Formula; Symmetry; Case; Method; Remark; Result
Y₈InSn₅; I-4, tetragonal; neutral yttrium monovacancy (VY) (site 2 of 2), periodic cell with 28 atoms; r2SCAN; -; "mean outward shift of the defect site's first shell of neighbours -0.045 Å; largest shift of a host atom 0.409 Å"
VRuCoGa (110) surface; P4mm, tetragonal; 8.4 Å thin film; PET-OMat-S (machine-learned potential); -; surface energy 1.79 J/m²
ordered ZnS₀.₂₅Se₀.₇₅; I-42m, tetragonal; bromine substituting for selenium (BrSe) (site 2 of 2), sublattice concentration 1/12; PET-OMat-S+D3(BJ) (machine-learned potential); -; substitution energy 0.52 eV
ZrCoC (10-10) surface; P-62m, hexagonal; 10.3 Å thin film; PBEsol; -; surface energy 2.54 J/m²
TaW₄Al₆; Amm2, orthorhombic; -; PET-OMAD-S (machine-learned potential); -; highest zone-centre vibration of the computed cell 428.9 cm⁻¹
Cs₂CaCdI₆ (10-10) surface; P-3m1, trigonal; 7.1 Å thin film; PBEsol+D3(BJ); doubtful: it includes the strain energy of another functional's geometry; surface energy 0.16 J/m²
CdZn₂S₃; Cm, monoclinic; -; PET-OMAD-S (machine-learned potential); -; volume 21.0 Å³ per atom
SrCu₃Si₂ (10-10) surface; P6₃/mmc, hexagonal; 7.0 Å thin film; HSE06; -; work function 4.08 eV
Ba₂Ga₃Al₄Ge; P-4m2, tetragonal; neutral gallium-on-aluminum antisite defect (GaAl) (site 3 of 3), 40-atom cell, chemical potentials of the pure elements; optB88-vdW; doubtful: it includes the strain energy of another functional's geometry; formation energy -0.02 eV
CaZnCdTeO6; R3; -; HSE06; -; "hole mass (harmonic mean over directions) 3.003 m_e; energy of mixing from CaZn2TeO6 and CaCd2TeO6 in the R3 structure 32.84 meV/atom"
Zn2SeTe; Cm; (010) surface, 4.1 Å film; r2SCAN+D4; doubtful: it includes the strain energy of another functional's geometry; surface energy 0.36 J/m²
ordered Zr₀.₇₅Ti₀.₂₅Te₂; C2/m, monoclinic; neutral tellurium monovacancy (VTe) (site 3 of 4), periodic cell with 24 atoms; HSE06+D3(BJ); -; density of states within about 0.4 eV of the Fermi level 0.226 states/eV per atom
CoNi2Cu; I-4m2; neutral Ni vacancy (site 1 of 2), 36-atom cell, from the pure elements; PBEsol; -; formation energy 1.63 eV
TaVO₅; Pmc2₁, orthorhombic; neutral oxygen monovacancy (v_O) (site 5 of 5), periodic cell with 28 atoms; PBEsol; -; "mean outward shift of the defect site's first shell of neighbours 0.445 Å; largest shift of a host atom 0.512 Å"
CsAcS₂; R-3m, rhombohedral; chlorine substituting for sulfur (ClS), sublattice concentration 1/14; PBEsol; doubtful; "net spin moment of the cell 0.130 μB; largest spin moment on one atom 0.006 μB"
K₃HWOS₄; Pmn2₁, orthorhombic; iodine substituting for sulfur (IS) (site 2 of 3), sublattice concentration 1/16; HSE06; -; "computed widest gap near the Fermi level 1.928 eV; computed gap between filled and empty levels 1.512 eV; net spin moment of the cell 1 μB"
MgZnGa₂Al₂O₈; Imm2, orthorhombic; neutral magnesium-on-gallium antisite defect (MgGa), periodic cell with 28 atoms; HSE06; -; "computed widest gap near the Fermi level 4.963 eV; computed gap between filled and empty levels 0.000 eV; net spin moment of the cell 1 μB; largest spin moment on one atom 0.212 μB"
Bi₃GaO₆; P2₁/c, monoclinic; nitrogen substituting for oxygen (NO) (site 2 of 3), sublattice concentration 1/24; LDA; doubtful: it includes the strain energy of another functional's geometry; substitution energy 4.25 eV
Fe₄Co₅; I4/mmm, tetragonal; aluminum substituting for iron (AlFe), sublattice concentration 1/12; r2SCAN; -; substitution energy -0.47 eV
Ca₃Au₄Sn; R-3m, rhombohedral; neutral calcium monovacancy (VCa) (14-fold site), periodic cell with 32 atoms; r2SCAN-L; -; density of states within about 0.4 eV of the Fermi level 0.362 states/eV per atom
Ti₈C₃N₄; C2/m, monoclinic; boron substituting for carbon (BC) (site 2 of 2), sublattice concentration 1/6; HISS; -; density of states within about 0.4 eV of the Fermi level 0.204 states/eV per atom
Hf₂AgCu; P4mm, tetragonal; -; HSE06; -; "density of states within about 0.2 eV of the Fermi level 0.452 states/eV per atom; mean Fermi velocity 5.252 10⁵ m/s"
Co₃Ni₃In₂; Fmmm, orthorhombic; -; MS0; -; magnetic moment 0.76 μB per atom
ordered ZnSe₀.₇₅Te₀.₂₅; I-42m, tetragonal; -; SevenNet-l3i5 (machine-learned potential); -; "shear modulus (Hill average) 19.41 GPa; Young's modulus (Hill average) 51.92 GPa; elastic constant C11 68.72 GPa; elastic constant C12 45.93 GPa; elastic constant C13 45.76 GPa; elastic constant C33 67.35 GPa"